First-principles data

| Crystal | Symmetry | Method | Direct absorption at 589 nm [per μm] | Efficiency of an ideal solar cell 0.5 μm thick by direct absorption [%] |
|---|---|---|---|---|
| EuIrTlH₆ | F4̄3m | r2SCAN shifted to the HSE06 gap | 0.00 | 19.5 |
| AuSbF₆ | Fm3̄m | r2SCAN shifted to the HSE06 gap | 0.12 | 15.3 |